Simulation summary

HSE predicts that the complex formed by a substitutional Au dopant and a substitutional Al dopant in diamond cubic silicon (net spin 1 μB at charge -1 and 0 μB at charge -2) has a (-/2-) level relative to the valence band maximum of 1.00 eV and a (-/2-) level's depth below the conduction band minimum of 0.14 eV. rev-vdW-DF2//r2SCAN+rVV10 predicts that the etch step (*O)3SiF + HF(g) → (*O)2SiF2 + *OH (HF breaking the Si-O back bond) on amorphous SiO2 with a free OH density of 1.4 nm⁻² (at the Si that starts bonded to F at 1.58, O at 1.63, O at 1.63 and O at 1.65 Å, whose 1.65 Å bond breaks, 1.45 nm² cell) (remark: not checked against measurements; one patch of a glass that a learned potential made; one site of one small amorphous model; the surface is metastable, as it has a lower form) has an E_ads = E(surface + reactant) − E(surface) − E(reactant) of -0.58 eV. PBE0-D3(BJ)//ωB97X-D3(BJ) predicts that the gas-phase reaction MoCp2 + Si(NH2)4 → MoH(NHSi(NH2)3)Cp2 (second reactant: a molecular model of an amino group; surface modeled: silicon nitride) (remark: not checked against measurements) has a H(TS) − H(separated reactants) at 298 K on the singlet (S = 0) surface of 50.0 kJ/mol. r²SCAN predicts that off-center O on the Pd site in PdAl (space group P2_13, cubic) (remark: not checked against measurements) has an E_f − E_f,min for O sites, Pd-rich limit bounded by zero native defect formation energy of 0.68 eV, an E_f − E_f,min for O sites, Al-rich limit bounded by zero native defect formation energy of 0.00 eV and an E_f − E_f,min for O sites at mid-range chemical potentials of 0.00 eV. r²SCAN gives (Zn, Ge)-codoped w-GaN with Zn on 4.17% and Ge on 4.17% of cation sites (stress-free, one quasi-random Ga44Zn2Ge2N48 cell, single domain) (remark: not checked against measurements) a 33 component of the piezoelectric stress tensor e of 0.72 C m⁻², a 31 component of the piezoelectric stress tensor e of -0.41 C m⁻², a 15 component of the piezoelectric stress tensor e of -0.28 C m⁻² and an e31,f piezoelectric coefficient of a substrate-clamped film of -0.58 C m⁻². scalar-relativistic MP2 predicts that a free pair of neutral rubidium and osmium atoms (lowest electronic state found, head-on collision, by centre-of-mass energy) (remark: not checked against measurements; lacks spin-orbit coupling, which matters here) has a r_min(E = 10 eV) of 1.674 Å, a r_min(E = 30 eV) of 1.449 Å and a r_min(E = 100 eV) of 1.180 Å. HSE predicts that In substituting for Hf in monoclinic hafnia (charge 0, spin 1/2, about C1 symmetry, nucleus: Hf with 7 O at 2.03 to 2.27 Å, 4.68 Å from the atom with the most spin) (remark: a lower, rearranged state exists; the isotropic part lacks core polarization) has a ¹⁷⁷Hf A-tensor eigenvalue of smallest magnitude of 6.48 MHz, a ¹⁷⁷Hf HFC principal value Aii (second largest in magnitude) of 6.56 MHz and a hafnium-177 hyperfine interaction tensor eigenvalue farthest from zero of 9.16 MHz. detailed balance with unit sticking on optB88-vdW//rev-vdW-DF2 gives SiHI3(ads) on Cu(111) (remark: the same calculation in rev-vdW-DF2 missed its lab check on binding energies; some starts fell apart, so it may be short-lived) a lg(k_des/s⁻¹) at T = 200 °C of 7.3, a lg(k_des/s⁻¹) at T = 300 °C of 8.9 and a lg(k_des/s⁻¹) at T = 400 °C of 9.9. transition-state theory with Eckart tunneling on PBE0-D3(BJ)//ωB97X-D3(BJ) predicts that the gas-phase protolysis Ir(EtCp)(cod) + HCOOH → Ir(HCOO)(cod) + EtCpH (EtCpH: 1-ethylcyclopentadiene, cod: 1,5-cyclooctadiene) (remark: the same calculation in ωB97M-V missed its lab check on rates) has a base-10 logarithm of the limiting high-pressure rate constant k∞ in cm³ molecule⁻¹ s⁻¹ at 100 °C of -28.7, a base-10 logarithm of the limiting high-pressure rate constant k∞ in cm³ molecule⁻¹ s⁻¹ at 200 °C of -25.9, a base-10 logarithm of the limiting high-pressure rate constant k∞ in cm³ molecule⁻¹ s⁻¹ at 300 °C of -24.0 and a base-10 logarithm of the limiting high-pressure rate constant k∞ in cm³ molecule⁻¹ s⁻¹ at 400 °C of -22.6. HSE06-D3(BJ)//r2SCAN+rVV10 with a ωB97M-V cluster correction gives the etch step (*Ge)2(*SiCl)GeCl + HCl(g) → (*Ge)(*SiCl)GeCl2 + *GeH (HCl breaking the Ge-Ge back bond) on Cl/Si0.5Ge0.5(100)-(2×1) at a coverage of one Cl on each dimer atom (at the Ge that starts bonded to Cl at 2.16, Ge at 2.44, Ge at 2.45 and Si at 2.47 Å, whose 2.45 Å bond breaks, 1.22 nm² cell) (remark: not checked against measurements; one random arrangement of the alloy) an E_ads = E(surface + reactant) − E(surface) − E(reactant) of -0.15 eV and an energy change on forming the product from the separated reactants of 0.37 eV. r²SCAN predicts that tungsten (space group Im-3m, cubic) (in shear on (001) along [100], other stresses relaxed) has a minimum W–W distance at maximum stress among atoms that are neighbors in the unstrained crystal of 2.58 Å and a d_max(W–W) at peak stress over the neighbour pairs of the undeformed lattice of 3.38 Å. r2SCAN+rVV10 gives K single atom on pristine 1H-phase WS2 monolayer, free-standing (where it lands) a q_Bader(K) of 0.90 e and a r_min(K–S) of 3.10 Å.